Computed values

Q: What does rVV10 give for SiCl4 in I-43m (at 1 GPa)?
A: The m_h* (harmonic average over directions) is 1.611 m0.

Task: estimate the PBEsol result for NaBiTi2O6 in R3 (+1.2% biaxial strain in the (0001) plane) (remark: doubtful).
Answer: m_h* (harmonic average over directions) 2.213 m0

Q: What does v2-sregTM give for tetragonal pentaerythritol (C5H12O4)?
A: The m_h* (harmonic average over directions) is 3.002 m0.

Q: What does PBEsol+U give for cubic perovskite AgNiF3 in Pm-3m (remark: doubtful)?
A: The m_h* (harmonic average over directions) is 2.551 m0.

Task: estimate the PBEsol result for MgNa2SiS4 in I-42m, tetragonal (keeping the Na2MgGeS4 lattice).
Answer: m_h* (harmonic average over directions) 0.982 m0, Hill-averaged shear modulus G_H 14.17 GPa, E_VRH 37.04 GPa, stiffness matrix element C11 47.02 GPa and stiffness matrix element C12 22.89 GPa

Task: estimate the r²SCAN result for AlMg2NaSeS3 in Cm, monoclinic (remark: doubtful).
Answer: m_h* (harmonic average over directions) 1.821 m0

Q: What does rSCAN give for CdCs2ClI3 in Immm, orthorhombic (remark: doubtful)?
A: The m_h* (harmonic average over directions) is 2.260 m0.

Task: estimate the rev-vdW-DF2 result for ordered SnS1.5Se0.5 in P3m1, trigonal (+3% equibiaxial strain in (0001)).
Answer: m_h* (harmonic average over directions) 0.529 m0, strain-induced change in total energy 16.66 meV per atom and average in-plane normal stress (+ tensile, − compressive) 3.552 GPa

Task: estimate the LDA result for SrClI in C2/m, monoclinic (remark: doubtful).
Answer: m_h* (harmonic average over directions) 1.486 m0

Task: estimate the HLE17 result for CaBiO3 in R-3.
Answer: m_h* (harmonic average over directions) 1.642 m0 and median energy of optical transitions 4.543 eV

Q: What does r²SCAN give for Mg2Cd5Te7 in R3m, rhombohedral?
A: The m_h* (harmonic average over directions) is 0.306 m0.

Task: estimate the PBEsol result for SnAgFrCl2F4 in C2, monoclinic (+1.6% equibiaxial strain in (001)) (remark: doubtful).
Answer: m_h* (harmonic average over directions) 5.854 m0

Task: estimate the TM result for C22H12N2O2S in P-1, triclinic (external pressure of 1 GPa) (remark: doubtful).
Answer: m_h* (harmonic average over directions) 5.926 m0

Task: estimate the LDA result for C30H18 in P2_1/c, monoclinic.
Answer: m_h* (harmonic average over directions) 1.501 m0

Task: estimate the r²SCAN result for ZnHgMg2Se3S in Cm, monoclinic (external pressure of 1.5 GPa).
Answer: m_h* (harmonic average over directions) 0.388 m0

Q: What does MGGAC give for SrHfP2O8 in P-3?
A: The m_h* (harmonic average over directions) is 2.291 m0.

Task: estimate the LDA result for BaZrO3 in P21/m (on the lattice of BaTiO3).
Answer: m_h* (harmonic average over directions) 1.786 m0

Task: estimate the r²SCAN result for Zn2OCl2 in Fddd (+1.5% uniaxial strain along [001], other dimensions held) (remark: doubtful).
Answer: m_h* (harmonic average over directions) 1.208 m0

Task: estimate the rVV10 result for C4H4TlI3N2 in P-1, triclinic (uniaxial [010] strain of -0.75%) (remark: doubtful).
Answer: m_h* (harmonic average over directions) 3.188 m0

Task: estimate the r²SCAN result for PdCsO6Br in P312, trigonal (remark: doubtful).
Answer: m_h* (harmonic average over directions) 5.910 m0

Q: What does r²SCAN give for PbTl2Br4 in C2/m, monoclinic?
A: The m_h* (harmonic average over directions) is 0.474 m0.

Task: estimate the rVV10 result for C2H8CoN2O4Te2 in P21/c (at 8 GPa) (remark: doubtful).
Answer: m_h* (harmonic average over directions) 0.638 m0

Q: What does PBEsol give for GaInS3 in P6_1, hexagonal (under biaxial strain of +2% in the (0001) plane, other dimensions fixed)?
A: The m_h* (harmonic average over directions) is 1.773 m0, the strain-induced change in total energy is 2.931 meV per atom and the average in-plane normal stress (+ tensile, − compressive) is 1.159 GPa.

Task: estimate the AK13 result for chalcopyrite MgGeAs2 (external pressure of 1 GPa).
Answer: m_h* (harmonic average over directions) 0.313 m0